[RPBE//rev-vdW-DF2] reaction Al(C2H5)2(EtCp)* → Al(C2H5)(EtCp)* + C2H5* on Al-terminated NiAl(100): energy of the transition state relative to the gas-phase reactant = -0.28 eV
[HSE06 on r2SCAN geometries] In-Zn-O in the amorphous phase (In:Zn at. ratio 1:3), In atom (bonded to 5 O; 3.58 Å from the defect) at an O vacancy with one H 3.9 Å away (charge -1; as H on metal; the missing O was bonded to 1 In and 3 Zn; the metals nearest to the vacant site are Zn at 1.5 Å, Zn at 1.7 Å, Zn at 1.8 Å, Zn at 2.6 Å and Zn at 2.9 Å) (remark: such values missed their lab check, which had only other elements; a learned potential made the glass; metals trap two of the electrons, and in HSE06 such forms are almost never as stable as charge +1): quadrupole coupling C_Q of ¹¹⁵In = -125 MHz
[HSE06 on r2SCAN geometries] Ga-Zn-O in the amorphous phase (Ga:Zn at. ratio 2:1), Ga atom (bonded to 5 O at 1.88 to 2.03 Å), defect-free, melt-quenched sample 3 (remark: such values missed their lab check; a learned potential made the glass; the sign means little, as η is near 1): quadrupole coupling C_Q of ⁷¹Ga = -14.0 MHz
[r2SCAN+rVV10] (101)-oriented α-cristobalite SiO2 with 4.9 single surface silanol groups per square nanometer, etch step (*O)3Si(NH2) + HCl(g) → (*O)3SiCl + NH3(g) (HCl replacing NH2), cell area 1.63 nm² (remark: a proton is already shared or passed in the adsorbed state): zero-point correction to the adsorption energy before reaction = 0.16 eV
[PBE0-D3(BJ) on r2SCAN+rVV10 geometries] Hf2Si2O5N2 in the amorphous state, reaction Si-N + H2 → Si-H + H-N of one molecule with one Si-N bond, cleavage of one 1.71 Å bond selected for a low-lying TS, attacked Si coordinated to 2 O and 2 N, departing N to 1 Si and 3 Hf at 84°, 123° and 134° relative to the cleaved bond (remark: a learned potential made the glass; the attacked bond doesn't fully break; a higher saddle may lie on the way): calculated gap of the cell at Γ (at the transition state) = 4.74 eV
[r²SCAN] amorphous 2:1:3 indium-gallium-zinc oxide, Zn atom (neighbours O at 1.96, 1.97 and 1.98 Å; H at 1.64 Å; nearest metal Zn at 2.73 Å; 1.64 Å from the defect) at an O vacancy holding two H (charge 0; as two H on metals; the missing O was bonded to 1 Ga and 3 Zn; nearest metals Zn at 1.9 Å, Zn at 2.0 Å, Zn at 2.5 Å, Ga at 3.2 Å and Zn at 3.3 Å) (remark: not checked against measurements; a learned potential made the glass; with the core hole its sign may differ): initial-state Zn 1s binding-energy shift (relative to its element's mean in the defect-free film) = 0.25 eV, initial-state Zn 1s binding-energy shift (relative to the same atom without the defect) = 0.59 eV
[r²SCAN] In-Ga-O in the amorphous phase (In:Ga at. ratio 3:1), O atom (bonded to 4 In at 2.15 to 2.26 Å), defect-free, melt-quenched sample 5 (remark: such values missed their lab check; a learned potential made the glass): quadrupole coupling C_Q of ¹⁷O = 1.82 MHz, field-gradient asymmetry η = 0.89
[HISS] V_O + 2 H near the a-Al2O3/a-InGa3Zn2O8 interface, 0.7 Å into the a-Al2O3 from interface 1 (remark: one site in one model; includes a wider rearrangement of the stack; an unsure charge correction; a lower structure may be missing; the passivant doesn't stay bonded at the defect; a nearby site is lower; a lower state of another sort isn't counted; not checked against measurements): passivation reaction energy (negative if exothermic) exchanging atoms with H2 molecules (Fermi level at mid-gap of amorphous InGa3Zn2O8) = -3.64 eV
[detailed balance with unit sticking on r2SCAN+rVV10//rev-vdW-DF2] Hf(CH3)2Cp2 adsorbed on Si-terminated HfSi(210) (axes b < c < a) (remark: the same calculation in rev-vdW-DF2 missed its lab check on binding energies): log10 of the desorption rate constant in s⁻¹ (200 °C) = 3.8, log10 of the desorption rate constant in s⁻¹ (300 °C) = 6.2, log10 of the desorption rate constant in s⁻¹ (400 °C) = 7.9
[HSE06 ΔSCF on r2SCAN+rVV10 geometries] bare Si(111), with adatoms and rest atoms (2×2), surface Si atom (bonded to 2 Si, and to O of the adsorbate; 0.3 Å above the adsorbate-free surface's top heavy atom) beside intact adsorbed acetic acid, coverage 0.65 per nm² (remark: the real surface's full reconstruction is left out; at best metastable, as a reacted form is lower; a bond of the surface opens): core-level Si 2p3/2 binding energy (from the vacuum level of the adsorbate-free surface, calibrated to one measured line) = 104.72 eV, core-level Si 2p3/2 binding-energy shift (relative to the substrate's own line) = 0.62 eV
[HSE06] wurtzite GaN, silver interstitial (Ag_i), charge +2, spin 1/2, about Cs symmetry, nucleus: N with 3 Ga at 1.90 to 2.01 Å and 1 Ag at 2.07 Å, with the most spin: isotropic ¹⁴N hyperfine coupling a = 26.2 MHz, axial ¹⁴N hyperfine coupling b (A∥ = a + 2b) = 30.2 MHz, quadrupole coupling eQVzz/h of ¹⁴N = 4.08 MHz, field-gradient asymmetry η = 0.09, net spin on the atom (in its Voronoi cell) = 0.626 electrons, net s spin on the atom (in its PAW sphere) = 0.017 electrons
[HSE06 (partly with r2SCAN force constants) + T-matrix and Boltzmann transport] cassiterite (SnO2), nickel interstitial (Ni_i), defect conc. 1E20/cm3, q = +2, 2 unpaired e⁻, directional avg., excl. free-carrier scattering (remark: the same calculation in r2SCAN missed its lab check on dopants that give free carriers; the defect's scattering is probably a little low; leaves out scattering by the defect's spin or reorientation): lattice thermal conductivity at 300 K (free paths limited by boundaries to 20 nm) = 9.65 W/(m K), lattice thermal conductivity at 300 K (free paths limited by boundaries to 100 nm) = 16.5 W/(m K), lattice thermal conductivity at 300 K (free paths limited by boundaries to 1000 nm) = 25.4 W/(m K)
[r2SCAN + transition-state theory with a kT/h prefactor] Si dangling bond with three Si back-bonds in the near-interface region of Si(001) covered by HfSiO4, 0.6 Å into the Si from interface 1, the upper (001) face of Si against HfSiO4, total charge +1, reaction: Si-H + H in a bond of the channel → bare Si + H2 (remark: one path at one site in one model; the H2 is bound to the site; the reactants have a lower arrangement; the same calculation in HSE06 missed its lab check): log10 of the zero-point-corrected forward rate per second (at 125 °C) = 4.2, log10 of the zero-point-corrected forward rate per second (at 400 °C) = 8.0
[LAK on r2SCAN geometries] amorphous 3:1:1 indium-gallium-zinc oxide, H atom (neighbours In at 1.84 Å (which has 5 O), In at 1.97 Å (5 O), In at 2.38 Å (5 O); nearest O at 2.35 and 2.51 Å) at an O vacancy with one H 3.6 Å away (charge -1; as H on metal; the missing O was bonded to 3 In; the metals nearest to the vacant site are Ga at 1.7 Å, In at 1.7 Å, In at 2.3 Å, In at 3.1 Å and In at 3.1 Å) (remark: such values missed their lab check, which had only other elements; a learned potential made the glass; it may ionize in a larger cell; metals trap two of the electrons, and in HSE06 such forms are almost never as stable as charge +1): quadrupole coupling C_Q of ²H = 0.047 MHz, field-gradient asymmetry η = 0.75
[LAK with a full core hole on r2SCAN geometries] amorphous In-Zn oxide (In:Zn = 1:5), O atom (of a hydroxyl; neighbours Zn at 1.97 Å (which has 4 O), Zn at 2.09 Å (4 O), Zn at 2.22 Å (5 O); H at 0.993 Å; 0.99 Å from the defect) at interstitial H (charge +1; as a hydroxyl; nearest metals Zn at 2.3 Å, Zn at 2.4 Å, Zn at 2.5 Å, Zn at 2.5 Å and Zn at 2.8 Å), 1 eV broadening, energy scale calibrated to ZnO's measured peak (remark: such values missed their lab check; a learned potential made the glass): onset of the O K-edge absorption (where the cross-section reaches 0.25 Mb) = 533.33 eV, centroid of the O K-edge absorption (over 528 to 548 eV) = 539.42 eV, peak energy of the O K-edge absorption (the only peak) = 539.0 eV
[PBEsol ΔSCF on r2SCAN+rVV10 geometries] clean Rh(111) surface, Cl atom (bonded to W) of intact adsorbed WCl5, θ = 1.01 nm⁻² (remark: its lab check passed, but had no case like this; includes a rearrangement of the slab; may be in another magnetic state; at best metastable, as a reacted form is lower; a charge-transfer final state, so the main line may lie higher): core-level Cl 2p3/2 binding energy (from the Fermi level, calibrated to one measured line) = 197.77 eV